DFT results

We ran r2SCAN on Sc4Pd2AgGa (R-3m) and found that its plasma frequency is 4.46 eV, its root-mean-square Fermi velocity is 4.82 ×10⁵ m/s, its interconnect figure of merit ρλ is 12.5 ×10⁻¹⁶ Ω m², its ħω_p,min is 4.26 eV, its largest intraband plasma frequency is 4.55 eV and its resistivity–mean free path product along the best axis is 12.1 ×10⁻¹⁶ Ω m².

We ran r2SCAN on Y12ZrIn3 (P4/mmm) and found that its plasma frequency is 1.78 eV, its root-mean-square Fermi velocity is 2.10 ×10⁵ m/s, its interconnect figure of merit ρλ is 37.0 ×10⁻¹⁶ Ω m², its ħω_p,min is 1.77 eV, its largest intraband plasma frequency is 1.79 eV and its resistivity–mean free path product along the best axis is 35.6 ×10⁻¹⁶ Ω m².